Simulation summary

crystal, symmetry, case, functional, result
A15 V3Ge, Pm-3n, "Re at the Ge position, 1/8 substitution", HISS, density of states within about 0.4 eV of the Fermi level 0.690 states/eV per atom
Fe5B2Ge, I4/mcm, -, DFT (PBEsol), density of states within about 0.4 eV of the Fermi level 0.909 states/eV per atom; spin polarisation near the Fermi level -41.70 %; largest spin moment on one atom 2.022 μB